Simulation summary

At the PBEsol level, Fe2Au5Si [Pbam] (remark: not the ground state) shows a density of states within about 0.4 eV of the Fermi energy of 0.892 states/eV per atom, an electron spin polarization in an energy window around E$_F$ of -65.07 %, a G$_{VRH}$ of 20.29 GPa, a VRH-averaged elastic modulus E of 58.40 GPa, a largest atomic spin magnetic moment of 2.924 μ_B and a Poisson's ratio from the Hill-averaged bulk and shear moduli of 0.439.
According to PBEsol, tetragonal FePt$_6$Pd intermetallic [P4/mmm] has a cell parameter a of 3.882 Å, a unit cell dimension c of 7.735 Å, a density of 18.99 g cm⁻³ and a mean nearest-neighbour (NN) spacing of 2.709 Å.
At the LDA level, ScNbO4 [Cmmm] (+1.6% uniaxial strain along [100]) shows an average electron effective mass of 0.80 m_0.
According to HSE06, 6H-ZnS [P6$_3$mc] (+3% uniaxial strain along [11-20]) has an average electron effective mass of 0.20 m_0. Measurements on unstrained ZnS (phase not stated) find an electron mass of 0.28 m_e (300 K).